Computed values

MoO9W2 in Cmmm, no. 65 (uniaxial strain ε = +1.5% along [001]) was studied in HSE06@PBE, where its theoretical smallest valence-to-conduction band gap at the same k-point equals 2.630 eV.

O6SnSr2Zr in I4/m, no. 87 was studied in LDA, where its theoretical E_gap equals 4.05 eV.

SrPr2CoO5 in I4/mcm was studied in PBE+U, where its lattice constant a equals 6.780 angstrom and its c equals 11.59 angstrom.

A 2D sheet of zirconium disulphide (ZrS2) (uniaxial strain of +1.5% parallel to the shortest primitive vector) was studied in WC, where its ionization energy equals 6.30 eV.